Calculated properties

Compound & Space group & System & Theory & Surface energy relative to the bulk and H2 molecules [J/m²] \\
\hline
cubic diamond (carbon) & - & (1 1 0) facet, 3.8 Å thick hydrogen-passivated film & MACE-MPA-0 (machine-learned potential) & -1.534 \\
ordered Si0.5Ge0.5 (11-20) surface & P3m1, no. 156 & 4.0 Å thick hydrogen-passivated film & DFT (PBE) & 0.213 \\